r²SCAN+rVV10 run on Y4N3 in R-3m finished: DOS(EF) = 0.22 per eV per atom
r2SCAN run on AgZrB in R3m finished: DOS(EF) = 0.37 per eV per atom
r2SCAN run on Fe3Y2B6 in Cmmm finished: DOS(EF) = 0.30 per eV per atom
r2SCAN run on PaRuB4 in Cmmm finished: DOS(EF) = 0.40 per eV per atom
r2SCAN run on Mg24Sr5 in I-43m finished: DOS(EF) = 0.67 per eV per atom
r2SCAN run on MgZrP2 in R-3m finished: DOS(EF) = 0.15 per eV per atom
r²SCAN+rVV10 run on W3CrS8 in P-6m2 finished: DOS(EF) = 0.084 per eV per atom
r2SCAN run on OsMgSr2O6 in I4/m finished: DOS(EF) = 0.34 per eV per atom
r2SCAN run on IrCo2Nb2 in P4/mbm finished: DOS(EF) = 0.42 per eV per atom
r2SCAN run on Ga3CuSc3 in C2/m finished: DOS(EF) = 0.63 per eV per atom
r2SCAN run on PtCaP in I4_1md finished: DOS(EF) = 0.31 per eV per atom
r2SCAN run on Pt2Rh8Mn in C2/m finished: DOS(EF) = 1.26 per eV per atom
r2SCAN run on Pt2La2Ca in P4/mbm finished: DOS(EF) = 0.77 per eV per atom
r2SCAN run on Au6AgCa3Ge4 in Imm2 finished: DOS(EF) = 0.31 per eV per atom
r2SCAN run on Rh2ZrSr in P4/mmm finished: DOS(EF) = 0.33 per eV per atom
r2SCAN run on Pd2LaGeP in I4mm finished: DOS(EF) = 0.38 per eV per atom
r2SCAN run on TiNbCP in P63mc finished: DOS(EF) = 0.20 per eV per atom
r2SCAN run on Co2MnLa2 in Immm finished: DOS(EF) = 0.80 per eV per atom
r2SCAN run on Al2Ca in P6_3/mmc finished: DOS(EF) = 0.14 per eV per atom
r2SCAN run on Pt6Co2V in Fmmm finished: DOS(EF) = 0.61 per eV per atom
r2SCAN run on ZnY2Si2 in P4/mbm finished: DOS(EF) = 0.27 per eV per atom
r2SCAN run on SnInZr6 in P-6m2 finished: DOS(EF) = 0.55 per eV per atom
r2SCAN run on InCuNi2 in I4/mmm finished: DOS(EF) = 0.33 per eV per atom
r2SCAN run on ordered Hf0.5Ti0.5Sb0.5As0.5 in P-3m1 finished: DOS(EF) = 0.32 per eV per atom